Calculated properties

With PBEsol on r2SCAN geometries, we obtain for vacancy-assisted palladium migration in orthorhombic ZrSi2 (zirconium disilicide) (#63) (on Zr's site, paired with a vacancy of Zr, axes c < a < b) (remark: the same calculation in r2SCAN missed its lab check) a diffusion activation energy at constant vacancy concentration of 3.68 eV.
Calculations on vacancy-assisted cobalt migration in cubic NiSi2 (nickel disilicide) (#225) (starting from Co on Si's site and a vacancy of Si, whose lowest pair has Co moved to Ni's site) with PBEsol on r2SCAN geometries (remark: the same calculation in r2SCAN missed its lab check; an upper bound) yield a diffusion activation energy at constant vacancy concentration of 1.68 eV.
With RPBE on r2SCAN geometries, we obtain for Li migration by the vacancy mechanism in Ni2Al3 (P-3m1) (on Ni's site, paired with a vacancy of Ni) (remark: the same calculation in r2SCAN missed its lab check; the whole cell distorts, so it may depend on the cell's size) a diffusion activation energy at constant vacancy concentration of 2.24 eV.
Calculations on vacancy-assisted lithium migration in hexagonal VN (vanadium mononitride) (#187) (on V's site, paired with a vacancy of V) with optB86b-vdW on r2SCAN geometries (remark: the same calculation in r2SCAN missed its lab check; a structure wasn't relaxed in its final electronic state) yield a diffusion activation energy at constant vacancy concentration of 1.69 eV.
With optB86b-vdW on r2SCAN geometries, we obtain for vacancy-assisted molybdenum migration in cubic Ni3Si (trinickel silicide) (#221) (on Ni's site, paired with a vacancy of Ni) (remark: the same calculation in r2SCAN missed its lab check; an upper bound) a diffusion activation energy at constant vacancy concentration of 0.71 eV.
Calculations on vacancy-assisted cobalt migration in cubic IrAl (#221) (on Al's site, paired with a vacancy of Al) with PBEsol on r2SCAN geometries (remark: the same calculation in r2SCAN missed its lab check) yield a diffusion activation energy at constant vacancy concentration of 3.04 eV.
Calculations on vacancy-assisted rhodium migration in trigonal V2N (divanadium nitride) (#162) (on V's site, paired with a vacancy of V) with PBEsol on r2SCAN geometries (remark: the same calculation in r2SCAN missed its lab check) yield a diffusion activation energy at constant vacancy concentration of 2.37 eV.
Calculations on Ga migration by the vacancy mechanism in TiTaN2 (I41/amd) (an ordered alloy, on N's site, paired with a vacancy of N) with optB86b-vdW on r2SCAN geometries (remark: the same calculation in r2SCAN missed its lab check) yield a diffusion activation energy at constant vacancy concentration of 2.11 eV.
With r²SCAN, we obtain for Y migration by the vacancy mechanism in Ti5Si3 (P63/mcm) (on Ti's site, paired with a vacancy of Ti) (remark: this method missed its lab check; an upper bound) a diffusion activation energy at constant vacancy concentration of 2.85 eV.
Calculations on vacancy-assisted tungsten migration in hexagonal TaN (tantalum mononitride) (#189) (on Ta's site, paired with a vacancy of Ta) with RPBE on r2SCAN geometries (remark: the same calculation in r2SCAN missed its lab check; may not be converged with the cell's size; a lower path may be missing) yield a diffusion activation energy at constant vacancy concentration of 3.81 eV.
With r²SCAN, we obtain for vacancy-assisted tantalum migration in cubic RhAl (rhodium aluminide) (#221) (on Al's site, paired with a vacancy of Al) (remark: this method missed its lab check; may not be converged with the cell's size) a diffusion activation energy at constant vacancy concentration of 3.24 eV.
With r²SCAN, we obtain for vacancy-assisted aluminum migration in cubic HfC (hafnium monocarbide) (#225) (on C's site, paired with a vacancy of C) (remark: this method missed its lab check) a diffusion activation energy at constant vacancy concentration of 2.92 eV.
Calculations on Ni migration by the vacancy mechanism in IrSi (Pnma) (on Si's site, paired with a vacancy of Si, axes b < a < c) with RPBE on r2SCAN geometries (remark: the same calculation in r2SCAN missed its lab check; an upper bound) yield a diffusion activation energy at constant vacancy concentration of 0.25 eV.
Calculations on vacancy-assisted gold migration in cubic Mo3Si (trimolybdenum silicide) (#223) (on Mo's site, paired with a vacancy of Mo) with r²SCAN (remark: this method missed its lab check; an upper bound) yield a diffusion activation energy at constant vacancy concentration of 1.59 eV.
With r²SCAN, we obtain for vacancy-assisted rhodium migration in hexagonal TaSi2 (tantalum disilicide) (#180) (on Si's site, paired with a vacancy of Si) (remark: this method missed its lab check) a diffusion activation energy at constant vacancy concentration of 0.69 eV.
Calculations on vacancy-assisted silicon migration in cubic RuTi (#221) (on Ti's site, paired with a vacancy of Ti) with PBEsol on r2SCAN geometries (remark: the same calculation in r2SCAN missed its lab check; an upper bound) yield a diffusion activation energy at constant vacancy concentration of 2.77 eV.
With PBEsol on r2SCAN geometries, we obtain for vacancy-assisted niobium migration in cubic ScAl (#221) (on Al's site, paired with a vacancy of Al) (remark: the same calculation in r2SCAN missed its lab check; the whole cell distorts, so it may depend on the cell's size; an upper bound) a diffusion activation energy at constant vacancy concentration of 2.90 eV.
Calculations on Hf migration by the vacancy mechanism in Ta2C (P-3m1) (on Ta's site, paired with a vacancy of Ta) with optB86b-vdW on r2SCAN geometries (remark: the same calculation in r2SCAN missed its lab check) yield a diffusion activation energy at constant vacancy concentration of 3.08 eV.
With optB86b-vdW on r2SCAN geometries, we obtain for vacancy-assisted potassium migration in cubic RuSi (ruthenium monosilicide) (#221) (on Ru's site, paired with a vacancy of Ru) (remark: the same calculation in r2SCAN missed its lab check; may not be converged with the cell's size; an upper bound) a diffusion activation energy at constant vacancy concentration of 2.75 eV.
Calculations on vacancy-assisted nickel migration in cubic PtAl2 (platinum dialuminide) (#225) (on Al's site, paired with a vacancy of Al) with RPBE on r2SCAN geometries (remark: the same calculation in r2SCAN missed its lab check) yield a diffusion activation energy at constant vacancy concentration of 0.77 eV.
With PBEsol on r2SCAN geometries, we obtain for Os migration by the vacancy mechanism in TiN (Fm-3m) (on N's site, paired with a vacancy of N) (remark: the same calculation in r2SCAN missed its lab check) a diffusion activation energy at constant vacancy concentration of 2.34 eV.
With r²SCAN, we obtain for Mg migration by the vacancy mechanism in Ni2Si (Pnma) (on Ni's site, paired with a vacancy of Ni, axes b < a < c) (remark: this method missed its lab check) a diffusion activation energy at constant vacancy concentration of 1.29 eV.
Calculations on vacancy-assisted bismuth migration in cubic NbC (niobium(IV) carbide) (#225) (on Nb's site, paired with a vacancy of Nb) with RPBE on r2SCAN geometries (remark: the same calculation in r2SCAN missed its lab check; the ideal crystal is unstable in this method; an upper bound) yield a diffusion activation energy at constant vacancy concentration of 3.17 eV.
Calculations on vacancy-assisted silver migration in tetragonal NbAl3 (niobium trialuminide) (#139) (on Al's site, paired with a vacancy of Al) with optB86b-vdW on r2SCAN geometries (remark: the same calculation in r2SCAN missed its lab check) yield a diffusion activation energy at constant vacancy concentration of 1.56 eV.
With optB86b-vdW on r2SCAN geometries, we obtain for vacancy-assisted molybdenum migration in tetragonal Nb4N3 (#139) (on Nb's site, paired with a vacancy of Nb) (remark: the same calculation in r2SCAN missed its lab check) a diffusion activation energy at constant vacancy concentration of 3.45 eV.
Calculations on vacancy-assisted bismuth migration in hexagonal TaB2 (tantalum diboride) (#191) (on Ta's site, paired with a vacancy of Ta) with PBEsol on r2SCAN geometries (remark: the same calculation in r2SCAN missed its lab check) yield a diffusion activation energy at constant vacancy concentration of 5.82 eV.
With PBEsol on r2SCAN geometries, we obtain for vacancy-assisted hafnium migration in hexagonal Pd2Si (dipalladium silicide) (#189) (on Pd's site, paired with a vacancy of Pd) (remark: the same calculation in r2SCAN missed its lab check; the whole cell distorts, so it may depend on the cell's size) a diffusion activation energy at constant vacancy concentration of 1.47 eV.
Calculations on vacancy-assisted indium migration in hexagonal NbB2 (niobium diboride) (#191) (on Nb's site, paired with a vacancy of Nb) with r²SCAN (remark: this method missed its lab check; the ideal crystal is unstable in this method) yield a diffusion activation energy at constant vacancy concentration of 5.42 eV.
With RPBE on r2SCAN geometries, we obtain for Sc migration by the vacancy mechanism in MoP (P-6m2) (on Mo's site, paired with a vacancy of Mo) (remark: the same calculation in r2SCAN missed its lab check; a structure wasn't relaxed in its final electronic state) a diffusion activation energy at constant vacancy concentration of 3.70 eV.
Calculations on vacancy-assisted yttrium migration in cubic TaC (tantalum monocarbide) (#225) (on Ta's site, paired with a vacancy of Ta) with PBEsol on r2SCAN geometries (remark: the same calculation in r2SCAN missed its lab check) yield a diffusion activation energy at constant vacancy concentration of 5.69 eV.
With PBEsol on r2SCAN geometries, we obtain for vacancy-assisted potassium migration in tetragonal WSi2 (tungsten silicide) (#139) (on Si's site, paired with a vacancy of Si) (remark: the same calculation in r2SCAN missed its lab check; may not be converged with the cell's size) a diffusion activation energy at constant vacancy concentration of 0.31 eV.
Calculations on vacancy-assisted scandium migration in cubic Mo3Al (#223) (on Mo's site, paired with a vacancy of Mo) with optB86b-vdW on r2SCAN geometries (remark: the same calculation in r2SCAN missed its lab check; an upper bound) yield a diffusion activation energy at constant vacancy concentration of 3.06 eV.